Relaxed structures from a DFT study of Sn substituting for Ir at the Σ3 (111)[1-10] symmetric tilt grain boundary in CsCl-type IrAl

They can include metastable forms and reference structures, such as a clean host or a free molecule. Learned potentials proposed many of the starting structures, and made any amorphous part.

A periodic cell (Al64Ir63Sn), relaxed in r2SCAN:
128
Lattice="11.9744 0 0 0 11.9744 0 0 0 11.9744" pbc="T T T"
Ir 2.969 0.001 0.002
Ir 5.986 0.001 0.002
Ir 9.002 0 0.002
Sn 11.973 0.001 0.002
Ir 3.003 3.004 0.002
Ir 5.986 2.996 0.002
Ir 8.969 3.004 0.002
Ir 11.973 2.971 0.002
Ir 2.994 5.988 0.002
Ir 5.986 5.988 0.002
Ir 8.978 5.988 0.002
Ir 11.973 5.988 0.002
Ir 3.002 8.971 0.002
Ir 5.985 8.98 0.002
Ir 8.969 8.971 0.002
Ir 11.973 9.004 0.002
Al 4.493 1.494 1.495
Al 7.479 1.494 1.495
Al 1.492 4.496 1.495
Al 4.492 4.495 1.5
Al 7.479 4.495 1.5
Al 10.479 4.496 1.495
Al 1.492 7.48 1.495
Al 4.492 7.481 1.499
Al 7.479 7.48 1.5
Al 10.479 7.48 1.495
Al 4.493 10.481 1.495
Al 7.479 10.481 1.495
Al 1.563 1.567 1.567
Al 10.408 1.567 1.566
Al 1.563 10.408 1.567
Al 10.408 10.408 1.567
Ir 3.002 0.001 3.005
Ir 5.986 0.001 2.996
Ir 8.969 0.001 3.006
Ir 11.973 0.001 2.972
Ir 3.011 3.012 3.014
Ir 5.986 2.995 2.997
Ir 8.961 3.012 3.014
Ir 11.973 3.005 3.006
Ir 2.994 5.988 2.997
Ir 5.986 5.988 2.995
Ir 8.978 5.988 2.997
Ir 11.973 5.988 2.997
Ir 3.01 8.964 3.014
Ir 5.985 8.98 2.997
Ir 8.96 8.963 3.014
Ir 11.973 8.971 3.005
Al 1.492 1.494 4.496
Al 4.493 1.498 4.496
Al 7.479 1.498 4.496
Al 10.48 1.494 4.496
Al 1.496 4.495 4.496
Al 4.495 4.497 4.498
Al 7.477 4.497 4.498
Al 10.475 4.495 4.496
Al 1.496 7.481 4.496
Al 4.495 7.478 4.498
Al 7.476 7.478 4.498
Al 10.475 7.48 4.496
Al 1.491 10.481 4.496
Al 4.493 10.477 4.496
Al 7.478 10.477 4.496
Al 10.48 10.481 4.496
Ir 2.993 0.001 5.989
Ir 5.986 0.001 5.989
Ir 8.978 0 5.989
Ir 11.973 0.001 5.989
Ir 2.993 2.995 5.989
Ir 5.986 2.994 5.989
Ir 8.978 2.995 5.989
Ir 11.973 2.995 5.989
Ir 2.992 5.988 5.989
Ir 5.986 5.988 5.989
Ir 8.979 5.988 5.989
Ir 11.973 5.988 5.989
Ir 2.993 8.98 5.989
Ir 5.986 8.981 5.989
Ir 8.978 8.98 5.989
Ir 11.973 8.98 5.989
Al 1.492 1.494 7.482
Al 4.493 1.498 7.482
Al 7.479 1.498 7.482
Al 10.48 1.494 7.482
Al 1.496 4.495 7.482
Al 4.495 4.497 7.48
Al 7.477 4.497 7.48
Al 10.475 4.495 7.482
Al 1.496 7.48 7.482
Al 4.495 7.478 7.48
Al 7.476 7.478 7.48
Al 10.475 7.48 7.482
Al 1.492 10.481 7.482
Al 4.493 10.477 7.482
Al 7.478 10.477 7.482
Al 10.48 10.481 7.482
Ir 3.002 0.001 8.972
Ir 5.986 0.001 8.982
Ir 8.969 0 8.973
Ir 11.973 0 9.006
Ir 3.011 3.012 8.964
Ir 5.986 2.995 8.981
Ir 8.961 3.011 8.964
Ir 11.973 3.004 8.973
Ir 2.994 5.988 8.981
Ir 5.986 5.988 8.983
Ir 8.978 5.988 8.981
Ir 11.973 5.988 8.981
Ir 3.01 8.964 8.964
Ir 5.986 8.98 8.981
Ir 8.96 8.963 8.964
Ir 11.973 8.971 8.972
Al 1.563 1.567 10.412
Al 10.408 1.567 10.412
Al 1.563 10.408 10.411
Al 10.408 10.408 10.411
Al 4.493 1.494 10.483
Al 7.479 1.494 10.483
Al 1.492 4.496 10.483
Al 4.492 4.495 10.478
Al 7.479 4.495 10.479
Al 10.479 4.496 10.483
Al 1.492 7.48 10.483
Al 4.492 7.481 10.478
Al 7.479 7.48 10.478
Al 10.479 7.48 10.483
Al 4.493 10.481 10.483
Al 7.478 10.481 10.483

A periodic cell (Al64Ir63Sn), relaxed in r2SCAN with the first 20 atoms held:
128
Lattice="8.4672 0 0 4.2336 7.3328 0 0 0 28.9184" pbc="T T T"
Al 3.175 0.611 0
Al 7.409 0.611 0
Al 5.292 4.277 0
Al 9.526 4.277 0
Ir 3.175 3.055 1.289
Ir 7.409 3.055 1.289
Ir 5.292 6.722 1.289
Ir 9.526 6.722 1.289
Al 1.058 1.833 1.959
Al 5.292 1.833 1.959
Al 3.175 5.5 1.959
Al 7.409 5.5 1.959
Al 1.058 1.833 26.959
Al 5.292 1.833 26.959
Al 3.175 5.5 26.959
Al 7.409 5.5 26.959
Ir 3.175 3.055 27.63
Ir 7.409 3.055 27.63
Ir 5.292 6.722 27.63
Ir 9.526 6.722 27.63
Ir 3.175 0.611 2.958
Ir 7.408 0.611 2.962
Ir 5.291 4.278 2.962
Ir 9.525 4.278 2.962
Al 3.176 3.057 3.777
Al 7.409 3.056 3.772
Al 5.292 6.722 3.777
Al 9.527 6.722 3.777
Ir 5.293 1.834 4.65
Ir 9.525 1.834 4.649
Ir 7.409 5.5 4.649
Ir 3.176 5.5 4.653
Al 3.176 0.612 5.461
Al 7.41 0.609 5.477
Al 5.29 4.281 5.477
Al 9.53 4.28 5.477
Ir 3.176 3.06 6.367
Ir 7.41 3.057 6.355
Ir 5.291 6.722 6.367
Ir 9.529 6.722 6.367
Al 5.296 1.836 7.202
Al 9.525 1.836 7.202
Al 3.177 5.502 7.214
Al 7.41 5.499 7.202
Ir 3.177 0.613 8.03
Ir 7.411 0.611 8.074
Ir 5.292 4.281 8.074
Ir 9.53 4.281 8.074
Al 7.411 3.058 8.908
Al 3.178 3.06 8.96
Al 5.292 6.723 8.96
Al 9.53 6.723 8.96
Ir 1.064 1.834 9.77
Ir 5.291 1.834 9.771
Ir 3.178 5.502 9.807
Ir 7.411 5.506 9.77
Al 3.178 0.614 10.524
Al 7.412 0.578 10.667
Al 5.264 4.299 10.667
Al 9.56 4.299 10.668
Ir 7.411 3.058 11.39
Ir 3.178 2.972 11.538
Ir 5.371 6.769 11.539
Ir 9.453 6.768 11.538
Al 5.451 1.926 12.391
Al 9.371 1.927 12.39
Al 7.412 5.322 12.39
Al 3.177 5.502 12.48
Sn 3.179 0.615 13.243
Ir 7.412 0.607 13.16
Ir 5.289 4.284 13.16
Ir 9.532 4.282 13.162
Al 7.411 3.056 14.552
Al 3.18 3.303 14.636
Al 5.081 6.599 14.636
Al 9.74 6.602 14.637
Ir 3.179 0.612 15.766
Ir 7.413 0.617 15.806
Ir 5.3 4.276 15.806
Ir 9.525 4.276 15.803
Al 1.074 1.827 16.421
Al 5.284 1.827 16.42
Al 7.412 5.514 16.422
Al 3.178 5.5 16.53
Ir 7.413 3.057 17.447
Ir 3.178 3.055 17.457
Ir 5.297 6.724 17.458
Ir 9.528 6.723 17.458
Al 3.179 0.612 18.274
Al 7.412 0.621 18.285
Al 5.303 4.274 18.285
Al 9.522 4.274 18.284
Ir 1.065 1.832 19.145
Ir 5.291 1.832 19.145
Ir 7.412 5.505 19.145
Ir 3.178 5.501 19.159
Al 3.178 3.055 19.98
Al 7.412 3.056 19.969
Al 5.296 6.723 19.98
Al 9.527 6.723 19.98
Ir 3.177 0.612 20.863
Ir 7.411 0.613 20.862
Ir 5.295 4.278 20.862
Ir 9.527 4.278 20.862
Al 1.06 1.834 21.708
Al 5.294 1.834 21.708
Al 3.177 5.5 21.718
Al 7.411 5.5 21.708
Ir 3.177 3.056 22.561
Ir 7.41 3.056 22.559
Ir 5.294 6.722 22.562
Ir 9.527 6.722 22.561
Al 3.176 0.612 23.445
Al 7.41 0.612 23.445
Al 5.294 4.278 23.445
Al 9.527 4.278 23.445
Ir 1.059 1.834 24.271
Ir 5.293 1.833 24.271
Ir 3.176 5.5 24.274
Ir 7.41 5.5 24.271
Al 3.176 3.055 25.143
Al 7.41 3.056 25.142
Al 5.293 6.722 25.143
Al 9.526 6.722 25.143
Ir 3.175 0.611 25.96
Ir 7.409 0.611 25.96
Ir 5.292 4.277 25.96
Ir 9.525 4.277 25.961

A periodic cell (Al64Ir63Sn), relaxed in r2SCAN with the first 20 atoms held:
128
Lattice="8.4672 0 0 4.2336 7.3328 0 0 0 28.9184" pbc="T T T"
Al 3.175 0.611 0
Al 7.409 0.611 0
Al 5.292 4.277 0
Al 9.526 4.277 0
Ir 3.175 3.055 1.289
Ir 7.409 3.055 1.289
Ir 5.292 6.722 1.289
Ir 9.526 6.722 1.289
Al 1.058 1.833 1.959
Al 5.292 1.833 1.959
Al 3.175 5.5 1.959
Al 7.409 5.5 1.959
Al 1.058 1.833 26.959
Al 5.292 1.833 26.959
Al 3.175 5.5 26.959
Al 7.409 5.5 26.959
Ir 3.175 3.055 27.63
Ir 7.409 3.055 27.63
Ir 5.292 6.722 27.63
Ir 9.526 6.722 27.63
Ir 3.174 0.612 2.96
Ir 7.408 0.61 2.963
Ir 5.29 4.276 2.96
Ir 9.526 4.276 2.96
Al 3.174 3.055 3.778
Al 7.408 3.054 3.778
Al 5.291 6.722 3.778
Al 9.525 6.722 3.778
Ir 7.408 5.499 4.642
Ir 1.057 1.833 4.654
Ir 5.291 1.833 4.654
Ir 3.174 5.499 4.654
Al 3.174 0.61 5.477
Al 7.408 0.611 5.478
Al 5.291 4.277 5.476
Al 9.524 4.277 5.477
Ir 3.174 3.054 6.362
Ir 7.408 3.062 6.362
Ir 5.297 6.717 6.362
Ir 9.518 6.717 6.362
Al 5.294 1.83 7.222
Al 9.521 1.83 7.222
Al 7.408 5.499 7.199
Al 11.641 5.503 7.222
Ir 7.408 0.61 8.049
Ir 3.174 0.615 8.07
Ir 5.287 4.274 8.07
Ir 9.528 4.274 8.07
Al 7.408 3.031 8.942
Al 3.175 3.055 8.931
Al 5.271 6.732 8.942
Al 9.545 6.733 8.942
Ir 1.076 1.843 9.807
Ir 5.273 1.843 9.807
Ir 3.174 5.478 9.807
Ir 7.407 5.498 9.752
Al 3.175 0.534 10.626
Al 5.355 4.314 10.626
Al 9.459 4.316 10.626
Al 7.408 0.61 10.664
Ir 7.407 3.047 11.473
Ir 5.284 6.724 11.473
Ir 9.53 6.724 11.473
Sn 3.172 3.053 11.803
Al 7.407 5.498 12.477
Al 5.406 1.764 12.602
Al 9.408 1.765 12.608
Al 11.64 5.633 12.602
Ir 3.172 0.602 13.132
Ir 5.292 4.277 13.133
Ir 9.517 4.279 13.133
Ir 7.407 0.61 13.216
Al 7.414 3.098 14.551
Al 5.331 6.706 14.551
Al 9.493 6.703 14.55
Al 3.18 3.059 14.777
Ir 3.182 0.622 15.774
Ir 7.415 0.615 15.791
Ir 5.295 4.28 15.772
Ir 9.537 4.279 15.774
Al 7.416 5.504 16.417
Al 1.06 1.835 16.455
Al 5.303 1.835 16.456
Al 3.181 5.509 16.456
Ir 7.415 3.063 17.447
Ir 5.301 6.724 17.447
Ir 9.528 6.724 17.448
Ir 3.181 3.059 17.472
Al 3.181 0.613 18.267
Al 7.414 0.615 18.276
Al 5.299 4.282 18.266
Al 9.53 4.283 18.267
Ir 1.063 1.837 19.144
Ir 5.298 1.836 19.144
Ir 3.18 5.504 19.144
Ir 7.414 5.503 19.138
Al 3.18 3.059 19.985
Al 7.414 3.059 19.97
Al 5.297 6.725 19.97
Al 9.53 6.725 19.97
Ir 3.179 0.613 20.855
Ir 7.413 0.614 20.857
Ir 5.297 4.281 20.855
Ir 9.529 4.281 20.855
Al 1.061 1.835 21.707
Al 5.297 1.835 21.706
Al 3.179 5.503 21.706
Al 7.413 5.502 21.704
Ir 3.179 3.058 22.558
Ir 7.412 3.058 22.556
Ir 5.296 6.724 22.556
Ir 9.528 6.724 22.556
Al 3.178 0.613 23.441
Al 7.412 0.613 23.441
Al 5.295 4.28 23.441
Al 9.528 4.28 23.441
Ir 1.06 1.835 24.269
Ir 5.294 1.835 24.268
Ir 3.177 5.501 24.268
Ir 7.411 5.501 24.268
Al 3.177 3.057 25.142
Al 7.411 3.057 25.141
Al 5.294 6.723 25.141
Al 9.527 6.723 25.14
Ir 3.176 0.612 25.958
Ir 7.409 0.612 25.957
Ir 5.293 4.278 25.958
Ir 9.526 4.278 25.958

A slab (Al64Ir63Sn), relaxed in r2SCAN with the first 20 atoms held:
128
Lattice="8.4672 0 0 4.2336 7.3328 0 0 0 40.12" pbc="T T F"
Al 5.289 1.839 17.598
Al 9.523 1.839 17.598
Al 7.406 5.506 17.598
Al 11.639 5.506 17.598
Ir 3.172 3.061 18.259
Ir 7.406 3.061 18.259
Ir 5.289 6.728 18.259
Ir 9.523 6.728 18.259
Al 3.172 0.617 19.563
Al 7.406 0.617 19.563
Al 5.289 4.283 19.563
Al 9.523 4.283 19.563
Ir 3.172 3.061 20.841
Ir 7.406 3.061 20.841
Ir 5.289 6.728 20.841
Ir 9.523 6.728 20.841
Al 5.289 1.839 21.519
Al 9.523 1.839 21.519
Al 7.406 5.506 21.519
Al 11.639 5.506 21.519
Ir 7.405 0.645 6.525
Ir 5.314 4.269 6.527
Ir 9.496 4.269 6.527
Al 11.639 5.504 7.027
Al 1.082 1.822 7.106
Al 5.262 1.822 7.106
Al 7.405 5.537 7.104
Ir 3.172 3.035 8.038
Ir 5.31 6.739 8.04
Ir 9.501 6.739 8.04
Ir 7.405 3.06 8.084
Al 3.172 0.615 8.681
Al 7.405 0.615 8.903
Al 5.288 4.282 8.904
Al 9.523 4.282 8.904
Ir 1.065 1.831 9.767
Ir 5.278 1.831 9.767
Ir 7.405 5.517 9.766
Ir 11.639 5.504 9.8
Al 3.172 3.053 10.56
Al 7.405 3.06 10.573
Al 5.294 6.729 10.561
Al 9.516 6.729 10.561
Ir 3.172 0.616 11.465
Ir 7.405 0.622 11.489
Ir 5.294 4.279 11.489
Ir 9.517 4.279 11.489
Al 5.285 1.836 12.321
Al 9.526 1.836 12.321
Al 7.405 5.508 12.32
Al 11.639 5.504 12.331
Ir 3.172 3.062 13.177
Ir 7.405 3.06 13.187
Ir 5.287 6.726 13.177
Ir 9.524 6.726 13.177
Al 3.172 0.616 14.047
Al 7.406 0.617 14.064
Al 5.29 4.282 14.064
Al 9.521 4.282 14.064
Ir 5.287 1.837 14.894
Ir 9.524 1.837 14.894
Ir 7.406 5.507 14.894
Ir 11.639 5.505 14.896
Al 3.172 3.059 15.762
Al 7.406 3.061 15.765
Al 5.29 6.727 15.762
Al 9.521 6.727 15.762
Ir 3.172 0.617 16.582
Ir 7.406 0.617 16.585
Ir 5.289 4.284 16.586
Ir 9.523 4.284 16.585
Ir 3.173 0.617 22.524
Ir 7.407 0.617 22.523
Ir 5.29 4.283 22.524
Ir 9.523 4.283 22.524
Al 3.174 3.06 23.339
Al 7.407 3.06 23.337
Al 5.29 6.727 23.337
Al 9.524 6.727 23.337
Ir 5.29 1.839 24.218
Ir 9.525 1.839 24.218
Ir 7.408 5.505 24.215
Ir 11.641 5.504 24.218
Al 3.174 0.616 25.048
Al 7.408 0.616 25.043
Al 5.291 4.282 25.048
Al 9.525 4.282 25.048
Ir 3.175 3.059 25.934
Ir 7.408 3.057 25.93
Ir 5.289 6.727 25.93
Ir 9.527 6.727 25.93
Al 1.061 1.838 26.79
Al 5.29 1.838 26.79
Al 3.175 5.5 26.79
Al 7.409 5.503 26.772
Ir 3.175 0.614 27.643
Ir 7.409 0.614 27.641
Ir 5.291 4.28 27.643
Ir 9.527 4.28 27.643
Al 3.176 3.057 28.517
Al 7.409 3.056 28.505
Al 5.291 6.725 28.505
Al 9.527 6.725 28.505
Ir 7.41 5.501 29.334
Ir 1.067 1.839 29.367
Ir 5.285 1.839 29.367
Ir 3.176 5.491 29.367
Al 7.41 0.612 30.227
Al 3.176 0.614 30.269
Al 5.293 4.279 30.269
Al 9.527 4.279 30.269
Ir 7.41 3.052 31.032
Ir 5.29 6.724 31.032
Ir 9.53 6.724 31.032
Ir 3.176 3.057 31.081
Al 7.41 5.502 31.915
Al 3.177 5.481 32.149
Al 1.078 1.846 32.152
Al 5.275 1.846 32.152
Ir 7.41 0.613 32.715
Ir 3.177 0.564 32.807
Ir 5.336 4.303 32.806
Ir 9.485 4.304 32.806
Al 7.41 2.918 33.594
Al 3.177 3.052 33.635
Al 5.173 6.79 33.593
Al 9.648 6.791 33.593
Sn 7.41 5.504 34.849

A slab (Al64Ir63Sn), relaxed in r2SCAN with the first 20 atoms held:
128
Lattice="8.4672 0 0 4.2336 7.3328 0 0 0 40.12" pbc="T T F"
Al 5.289 1.839 17.598
Al 9.523 1.839 17.598
Al 7.406 5.506 17.598
Al 11.639 5.506 17.598
Ir 3.172 3.061 18.259
Ir 7.406 3.061 18.259
Ir 5.289 6.728 18.259
Ir 9.523 6.728 18.259
Al 3.172 0.617 19.563
Al 7.406 0.617 19.563
Al 5.289 4.283 19.563
Al 9.523 4.283 19.563
Ir 3.172 3.061 20.841
Ir 7.406 3.061 20.841
Ir 5.289 6.728 20.841
Ir 9.523 6.728 20.841
Al 5.289 1.839 21.519
Al 9.523 1.839 21.519
Al 7.406 5.506 21.519
Al 11.639 5.506 21.519
Sn 3.172 0.612 5.848
Ir 7.405 0.621 6.506
Ir 5.291 4.282 6.508
Ir 9.521 4.282 6.508
Al 11.639 5.505 7.025
Al 7.405 5.403 7.149
Al 5.375 1.888 7.151
Al 9.436 1.888 7.151
Ir 3.172 2.985 7.997
Ir 5.352 6.763 7.999
Ir 9.459 6.763 7.999
Ir 7.405 3.06 8.099
Al 3.172 0.616 8.843
Al 7.405 0.594 8.887
Al 5.269 4.292 8.888
Al 9.542 4.292 8.888
Ir 11.639 5.505 9.744
Ir 1.061 1.834 9.766
Ir 5.283 1.834 9.766
Ir 7.405 5.511 9.766
Al 3.172 3.058 10.554
Al 7.406 3.06 10.59
Al 5.291 6.727 10.555
Al 9.52 6.727 10.555
Ir 3.172 0.616 11.475
Ir 7.406 0.616 11.477
Ir 5.288 4.282 11.476
Ir 9.523 4.282 11.476
Al 5.287 1.837 12.327
Al 9.524 1.837 12.327
Al 7.406 5.506 12.326
Al 11.639 5.505 12.318
Ir 3.172 3.062 13.171
Ir 7.406 3.061 13.183
Ir 5.287 6.726 13.171
Ir 9.524 6.726 13.171
Al 3.172 0.617 14.058
Al 7.406 0.616 14.062
Al 5.288 4.283 14.062
Al 9.523 4.283 14.062
Ir 5.288 1.839 14.891
Ir 9.523 1.839 14.891
Ir 7.406 5.506 14.891
Ir 11.639 5.505 14.888
Al 3.172 3.061 15.763
Al 7.406 3.061 15.767
Al 5.289 6.728 15.763
Al 9.523 6.728 15.763
Ir 3.172 0.618 16.581
Ir 7.406 0.617 16.582
Ir 5.288 4.285 16.582
Ir 9.523 4.284 16.582
Ir 3.172 0.617 22.521
Ir 7.406 0.617 22.522
Ir 5.289 4.283 22.521
Ir 9.523 4.283 22.521
Al 3.172 3.059 23.339
Al 7.406 3.059 23.339
Al 5.289 6.726 23.339
Al 9.523 6.726 23.339
Ir 5.289 1.837 24.214
Ir 9.523 1.837 24.214
Ir 7.406 5.504 24.214
Ir 11.639 5.504 24.214
Al 3.172 0.614 25.048
Al 7.406 0.615 25.048
Al 5.289 4.281 25.048
Al 9.523 4.281 25.048
Ir 3.172 3.058 25.925
Ir 7.406 3.058 25.925
Ir 5.289 6.724 25.925
Ir 9.523 6.724 25.925
Al 5.289 1.835 26.792
Al 9.523 1.835 26.792
Al 7.406 5.502 26.792
Al 11.64 5.502 26.792
Ir 3.172 0.612 27.633
Ir 7.406 0.612 27.633
Ir 5.289 4.279 27.633
Ir 9.523 4.279 27.633
Al 3.172 3.056 28.51
Al 7.406 3.056 28.51
Al 5.289 6.723 28.51
Al 9.523 6.723 28.51
Ir 5.289 1.833 29.348
Ir 9.523 1.833 29.348
Ir 7.406 5.499 29.348
Ir 11.64 5.499 29.348
Al 3.172 0.611 30.261
Al 7.406 0.611 30.261
Al 5.289 4.278 30.261
Al 9.523 4.278 30.261
Ir 3.172 3.055 31.019
Ir 7.406 3.055 31.019
Ir 5.289 6.721 31.019
Ir 9.523 6.721 31.019
Al 5.289 1.835 32.159
Al 9.523 1.834 32.159
Al 7.406 5.501 32.159
Al 11.64 5.501 32.159
Ir 3.172 0.613 32.75
Ir 7.406 0.613 32.75
Ir 5.289 4.279 32.75
Ir 9.523 4.279 32.75
Al 3.172 3.054 33.624
Al 7.406 3.054 33.625
Al 5.289 6.72 33.624
Al 9.523 6.72 33.624
